DFT results

Ca-Mg-Cu compound CaMg2Cu3 (P4/mmm, #123) | DFT (PBEsol) | density of states N(E) averaged over approximately E_F ± 0.2 eV: 0.407 states/eV per atom
Sc-Ru-In compound Sc3Ru2In3 (P-62m, #189) | WC | density of states N(E) averaged over approximately E_F ± 0.2 eV: 0.711 states/eV per atom
Ti3NbCu2 (P4/mmm) | WC | density of states N(E) averaged over approximately E_F ± 0.2 eV: 1.476 states/eV per atom
Ti-Zn-Ga compound TiZnGa2 (P4/mmm, #123) | r2SCAN+SOC | density of states N(E) averaged over approximately E_F ± 0.2 eV: 0.260 states/eV per atom
Cd4Pd2GaAl (P-6m2), on the lattice of Mg4Pd2GaAl | DFT (PBEsol) | density of states N(E) averaged over approximately E_F ± 0.2 eV: 0.224 states/eV per atom
niobium telluride Nb3Te2 (I4/mmm, #139), +1% biaxial strain in the (001) plane | MN15-L | density of states N(E) averaged over approximately E_F ± 0.2 eV: 0.486 states/eV per atom
Ca6InGaO2 (Fm-3m), at 2 GPa | WC | density of states N(E) averaged over approximately E_F ± 0.2 eV: 0.741 states/eV per atom
Nb-Ru-Cu compound NbRu2Cu (P4/mmm, #123) | DFT-LDA | density of states N(E) averaged over approximately E_F ± 0.2 eV: 1.036 states/eV per atom | average Fermi velocity: 3.110 10⁵ m/s
LaPdZn2Si (I4mm) | r2SCAN+SOC | density of states N(E) averaged over approximately E_F ± 0.2 eV: 0.373 states/eV per atom
Mg-Zr-Cu-Ag compound MgZrCuAg (F-43m, #216) | DFT (PBEsol) | density of states N(E) averaged over approximately E_F ± 0.2 eV: 0.480 states/eV per atom | average Fermi velocity: 4.637 10⁵ m/s | G_VRH: 42.32 GPa | VRH Young's modulus: 112.2 GPa | c11: 140.0 GPa | c12: 90.46 GPa
Zr-Pd-Hg compound Zr4PdHg (P4/mmm, #123) | r2SCAN+rVV10 | density of states N(E) averaged over approximately E_F ± 0.2 eV: 0.722 states/eV per atom
PtNi2Co3 (P4/mmm) | r2SCAN+rVV10 | density of states N(E) averaged over approximately E_F ± 0.2 eV: 0.790 states/eV per atom | spin polarization near E_F: -62.18 % | max. atomic spin moment m_s: 2.033 Bohr magnetons
ordered Ga0.5Al1.5NAs (P3m1, #156) | DFT-LDA | density of states N(E) averaged over approximately E_F ± 0.2 eV: 0.133 states/eV per atom
Zr-Pt compound ZrPt5 (Cmmm, #65) | AM05 | density of states N(E) averaged over approximately E_F ± 0.2 eV: 0.748 states/eV per atom
Sr-Ca-Au compound SrCa2Au (P4mm, #99) | r2SCAN meta-GGA | density of states N(E) averaged over approximately E_F ± 0.2 eV: 0.848 states/eV per atom | average Fermi velocity: 3.892 10⁵ m/s | direction-averaged Drude plasma frequency: 3.761 eV | Drude ħω_p (ab-plane component): 3.661 eV | c-axis Drude plasma frequency: 3.954 eV | ⟨ρλ⟩ (orientational average): 19.06 10⁻¹⁶ Ω m²
ordered Ta2.5Nb0.5C2 (P4/m, #83), at 3 GPa | DFT-LDA | density of states N(E) averaged over approximately E_F ± 0.2 eV: 0.421 states/eV per atom
ordered ZrS0.5Se0.5Te (P3m1, #156) | r2SCAN+D3(BJ) | density of states N(E) averaged over approximately E_F ± 0.2 eV: 0.126 states/eV per atom
W-Cu-Al compound W4CuAl5 (P4/mmm, #123) | TPSS | density of states N(E) averaged over approximately E_F ± 0.2 eV: 0.597 states/eV per atom
Ir-Rh-Al compound IrRhAl2 (Fm-3m, #225) | r2SCAN+rVV10 | density of states N(E) averaged over approximately E_F ± 0.2 eV: 0.301 states/eV per atom | average Fermi velocity: 4.671 10⁵ m/s
CN4Ta4Ti (P3m1, #156) | LDA (VWN) | density of states N(E) averaged over approximately E_F ± 0.2 eV: 0.496 states/eV per atom | max. atomic spin moment m_s: 0.000 Bohr magnetons
Au-Zn compound AuZn (I41/amd, #141) | r2SCAN-L | density of states N(E) averaged over approximately E_F ± 0.2 eV: 0.178 states/eV per atom | average Fermi velocity: 12.60 10⁵ m/s
Ti-W-Pt compound Ti2WPt (Fm-3m, #225) | r2SCAN meta-GGA (remark: doubtful) | density of states N(E) averaged over approximately E_F ± 0.2 eV: 0.239 states/eV per atom
TiW6 (R-3m) | DFT-LDA | density of states N(E) averaged over approximately E_F ± 0.2 eV: 0.410 states/eV per atom
Ta-Cu compound TaCu (P-6m2, #187), on the lattice of TaAl | r2SCAN meta-GGA | density of states N(E) averaged over approximately E_F ± 0.2 eV: 0.610 states/eV per atom | average Fermi velocity: 4.275 10⁵ m/s | direction-averaged Drude plasma frequency: 4.436 eV | Drude ħω_p (ab-plane component): 4.482 eV | c-axis Drude plasma frequency: 4.341 eV | ⟨ρλ⟩ (orientational average): 12.40 10⁻¹⁶ Ω m²